First-principles data

Q: What does r2SCAN on HSE06 geometries give for a N-on-Si antisite defect (NSi) in beta-silicon nitride (charge -2, spin 1/2, about C1 symmetry, nucleus: N with 2 Si at 1.61 to 1.62 Å, 2.58 Å from the atom with the most spin) (remark: in a test radical the isotropic part was over 25% off the all-electron value)?
A: The a_iso(¹⁴N) is 7.53 MHz and the axial part b of the ¹⁴N hyperfine interaction (A∥ = a_iso + 2b) is 1.77 MHz.

Q: What does ωB97M-V//r2SCAN+rVV10 give for Ti(NMe2)4 adsorbed on bare bixbyite Y2O3(111) (intact molecule, surface coverage 0.52 nm^-2) (remark: not checked against measurements)?
A: The energy of adsorption, negative when adsorption is favorable is -2.88 eV.

Q: What does CCSD(T)//ωB97X-D3(BJ) give for the gas-phase electron-impact dissociative ionization e + YI2(OH) → YI2⁺ + OH + 2e (remark: not checked against measurements)?
A: The thermochemical threshold Eth(0 K) is 12.20 eV.

Task: estimate the r2SCAN+rVV10 result for a free-standing (100) film of 6 cation layers cut from antipolar orthorhombic (Pbca) ZrO2 (indexed on a 10.1 × 5.3 × 5.1 Å cell, with 3 H2O taken up on each face per 27 Å² cell) (remark: not checked against measurements).
Answer: cation interlayer relaxation Δd_1,2 vs. bulk (counted from the surface inward, top and bottom averaged) -0.4 %, cation interlayer relaxation Δd_2,3 vs. bulk (counted from the surface inward, top and bottom averaged) -0.1 % and cation interlayer relaxation Δd_3,4 vs. bulk (counted from the surface inward, top and bottom averaged) 0.1 %